Calculated properties

compound & case & method & remark & 0 K thermochemical limit for the reaction [eV] \\
\hline
gas-phase dissociative ionization e⁻ + ZnMe(NHtBu) → Zn(NHtBu)⁺ + CH3 + 2 e⁻ & - & B2GP-PLYP-D3(BJ)//ωB97X-D3(BJ) & not checked against measurements & 10.48 \\
the gas-phase dissociative ionization e⁻ + CuF(vtms) → Cu(vtms) + F⁺ + 2 e⁻ & vtms: vinyltrimethylsilane & ωB97M-V//ωB97X-D3(BJ) & not checked against measurements & 23.17 \\
the gas-phase dissociative ionization e⁻ + InMe(NHMe) → InMe + NHMe⁺ (rearranged) + 2 e⁻ & - & CCSD(T)//ωB97X-D3(BJ) & not checked against measurements & 7.26 \\
gas-phase dissociative electron attachment e⁻ + triaz → (CH3)2CHNNNC(CH3)2⁻ + H & parent molecule: the neutral radical of the 1,3-diisopropyltriazenido ligand & PBE0-D3(BJ)//ωB97X-D3(BJ) & not checked against measurements & 1.37 \\
electron-attachment-induced fragmentation of vapor-phase ZrOBr$_{2}$ into ZrOBr⁻ and neutral Br & - & CCSD(T)//ωB97X-D3(BJ) & not checked against measurements & 2.68 \\
the gas-phase dissociative electron attachment e⁻ + Ag(N2) → Ag⁻ + N2 & - & r2SCAN-D4//ωB97X-D3(BJ) & not checked against measurements & -1.20 \\
the gas-phase dissociative ionization e⁻ + MnCl(CO)5 → MnCl(CO)4⁺ + CO + 2 e⁻ & - & ωB97M-V//ωB97X-D3(BJ) & not checked against measurements; far from the other functionals & 8.33 \\
electron-induced dipolar dissociation of gaseous IrO$_{2}$F$_{2}$ into O⁻ and IrOF$_{2}$⁺ & - & r2SCAN-D4//ωB97X-D3(BJ) & not checked against measurements & 12.55 \\